[HSE06 on r2SCAN geometries] amorphous InGaZnO4 with a low mass density of 4.75 g cm⁻³, O atom (bonded to 1 In, 1 Ga and 2 Zn at 1.83 to 2.42 Å), melt-quench model no. 7, without defects (remark: such values missed their lab check; a learned potential made the glass): nuclear quadrupole coupling constant C_Q of ¹⁷O = -3.33 MHz